Simulation summary

crystal, system, method, remark, log10 of the uptake rate on Ru(0001) over that on hydroxylated Si3N4 (150 °C), log10 of the uptake rate on Ru(0001) over that on hydroxylated Si3N4 (250 °C), log10 of the uptake rate on Ru(0001) over that on hydroxylated Si3N4 (350 °C)
"clean Ru(0001) vs. β-Si3N4(0001) (6.0 OH/nm², 6.0 NH/nm²)", "initial uptake of (2,4-dimethylpentadienyl)(ethylcyclopentadienyl)ruthenium with no inhibitor, precursor at 10 Pa", transition-state theory on r²SCAN+rVV10 (no better than guessing on published processes), "this method missed its lab check on sticking probabilities; first steps on ideal surfaces, not a film's selectivity; the slab has a lower form; this approach missed its lab check on selectivity; uptake on Ru(0001) may be too high", 13.3, 10.4, 8.4